Computed values

C12H10CuN12 (space group P-1), +1.5% biaxial strain in the (001) plane, other dimensions held | PET-OMat-S+D3(BJ) (machine-learned potential) | elastic strain energy 0.481 meV/atom | mean biaxial stress (tension positive) 0.476 GPa
NaAuC2 (space group P4/mmm), +2% biaxial strain in the (001) plane | PET-MAD-S 1.6 (machine-learned potential) | elastic strain energy 2.865 meV/atom | mean biaxial stress (tension positive) 1.245 GPa
wurtzite-derived β-copper gallium oxide, ε_biax = -2.4% in the (010) plane | r2SCAN meta-GGA | elastic strain energy 5.497 meV/atom | mean biaxial stress (tension positive) -3.065 GPa
Cu3AsS3Se (space group Cm), ε_biax = -0.75% in the (010) plane | MACE-MPA-0 (machine-learned potential) | elastic strain energy 0.689 meV/atom | mean biaxial stress (tension positive) -0.762 GPa
ε-FeSi (space group P213), -4.5% biaxial strain in the (110) plane | N12 | elastic strain energy 73.23 meV/atom | mean biaxial stress (tension positive) -24.92 GPa
inverse spinel magnesium orthotitanate (space group Imma), ε_biax = -1.5% in the (001) plane | rigid-ion Morse (force field) | elastic strain energy 3.149 meV/atom | mean biaxial stress (tension positive) -3.121 GPa
YAlGeO5 (space group Pbam), [100], [001] shear strain component = +1.12% | DFT (PBEsol) | elastic strain energy 0.432 meV/atom | τ 1.201 GPa
SiH3F (space group P21/c), +1.5% shear strain between [001] and [010] | rVV10 | elastic strain energy 0.022 meV/atom | τ 0.037 GPa